Calculated properties

When MgTa2O6 (magnesium tantalate) (C2/m, No. 12) is calculated with DFT (r2SCAN), the formation energy from the elements is -3.08 eV per atom.
We ran DFT (PBEsol) on Al2NiPt (I-4m2, No. 119) and found that its formation energy from the elements is -0.79 eV per atom.
When Al8P7As (Fmm2) is calculated with PBEsol+D3 (remark: doubtful: it includes the strain energy of another functional's geometry), the formation energy from the elements is -0.55 eV per atom.
We ran DFT-LDA on Mn2U (Imma, No. 74) and found that its formation energy from the elements is -0.07 eV per atom.
We ran N12 on Bi2ZnK2Cs2 (R-3m, No. 166) and found that its formation energy from the elements is -0.22 eV per atom.
When Al6Sb5As (Cm, No. 8) is calculated with DFT (r2SCAN), the formation energy from the elements is -0.31 eV per atom.
When PbSrGe2O6 (Fm-3m, No. 225) is calculated with DFT (r2SCAN), the formation energy from the elements is -2.00 eV per atom.
We ran DFT (r2SCAN) on Sr3Zn4Si2 (C2/m) and found that its formation energy from the elements is -0.40 eV per atom.
We ran PET-OMAD-S (machine-learned potential) on Na2BeGeP2 (P3m1) and found that its formation energy from the elements is -0.36 eV per atom.
When SrMnPtAs2 (F222) is calculated with DFT (PBEsol), the formation energy from the elements is -0.64 eV per atom.
We ran hybrid DFT (HSE06) on AlAg2NaCl6 (Fm-3m, No. 225) and found that its formation energy from the elements is -1.06 eV per atom.
When Zn3Sn3Se5Te (P3m1, No. 156) is calculated with DFT (PBEsol), the formation energy from the elements is -0.34 eV per atom.